DFT results

Sb_5/α-Al$_{2}$O$_{3}$(0001) (clean surface), minimum-energy configuration found, non-reacted with the surface by PBEsol (remark: the same calculation in r2SCAN+rVV10 missed its lab check; the flat form isn't level) → average adatom–adatom binding energy per atom of the cluster, isolated-adatom reference (positive = attractive) 1.52 eV, energy to remove one atom from the cluster as an isolated adatom 1.10 eV, E$_{b}$/n relative to isolated gas-phase atoms (positive = bound) 2.69 eV, reaction energy for dissociation into adsorbed fragments of 3 and 2 atoms 0.98 eV
2-atom ruthenium cluster on the (110) surface of silicon, each top Si atom capped by one H, energetically lowest form found, including reactive binding to the surface by rev-vdW-DF2 (remark: the same calculation in r2SCAN+rVV10 missed its lab check; it reacts with the surface, and a lower structure may well be missing) → average adatom–adatom binding energy per atom of the cluster, isolated-adatom reference (positive = attractive) 0.54 eV, energy per atom relative to the bulk metal 1.70 eV, E$_{b}$/n relative to isolated gas-phase atoms (positive = bound) 5.46 eV
Ru_3 cluster on TiN(111) with F at 100% of the next-layer N sites, energetically lowest form found, including reactive binding to the surface by r2SCAN+rVV10 (remark: this method missed its lab check; it reacts with the surface, and a lower structure may well be missing; an idealized termination) → average adatom–adatom binding energy per atom of the cluster, isolated-adatom reference (positive = attractive) 1.38 eV, energy per atom relative to the bulk metal 2.69 eV, E$_{b}$/n relative to isolated gas-phase atoms (positive = bound) 3.98 eV
a 2-atom Ag cluster on Cu(111), lowest form found, unreacted with the surface by PBEsol (remark: the same calculation in r2SCAN+rVV10 missed its lab check) → average adatom–adatom binding energy per atom of the cluster, isolated-adatom reference (positive = attractive) 0.06 eV, energy to remove one atom from the cluster as an isolated adatom 0.12 eV, energy per atom relative to the bulk metal 0.40 eV, E$_{b}$/n relative to isolated gas-phase atoms (positive = bound) 2.69 eV